Computed values

## SnSi<sub>4</sub>C<sub>5</sub> (P3m1), Ga substituting for Si (Ga<sub>Si</sub>) (site 3 of 4), with 25% gallium
r2SCAN results
lattice constant a: 3.191 Å
lattice constant c: 13.41 Å

## Hf<sub>3</sub>ZrN<sub>4</sub> (Imm2)
PBE results
lattice constant a: 3.167 Å
lattice constant b: 10.93 Å
lattice constant c: 5.487 Å
density: 11.94 g/cm³
mean distance to the nearest neighbour: 2.274 Å
shortest distance between two atoms: 2.270 Å

## LaO (lanthanum monoxide) (F-43m)
r2SCAN results
lattice constant a: 5.654 Å
density: 5.693 g/cm³
mean distance to the nearest neighbour: 2.448 Å
mean distance from La to its 4 nearest neighbours: 2.448 Å

## Ta<sub>2</sub>Ga<sub>3</sub> (P4/m), Cd substituting for Ga (Cd<sub>Ga</sub>) (next to 4 Ga and 8 Ta), 1 out of 18
PBE results
lattice constant a: 6.351 Å
lattice constant c: 4.140 Å
mean distance from the doped site to its 12 nearest neighbours: 2.920 Å
change in volume per atom: 0.784 %

## Ge3Si3N8 (R-3m), Bi substituting for Si (4-fold site), 1 in 6
PBE results
lattice constant a: 5.828 Å
lattice constant c: 14.33 Å
mean distance from the doped site to its 4 nearest neighbours: 2.123 Å
change in volume per atom: 7.557 %

## HfTaAlC (P-3m1), N substituting for C (N<sub>C</sub>) (next to 6 Ta), 1 out of 8
r2SCAN results
lattice constant a: 3.162 Å
lattice constant c: 14.10 Å
mean distance from the doped site to its 6 nearest neighbours: 2.200 Å
change in volume per atom: -0.381 %

## TiCuAl (P3m1), Zn substituting for Cu, 11.1% Zn
PBE results
lattice constant a: 2.775 Å
lattice constant c: 6.786 Å
mean distance from the doped site to its 12 nearest neighbours: 2.772 Å
change in volume per atom: 0.576 %

## TiMo<sub>7</sub> (Cmmm)
r2SCAN results
lattice constant a: 6.308 Å
lattice constant b: 8.895 Å
lattice constant c: 4.460 Å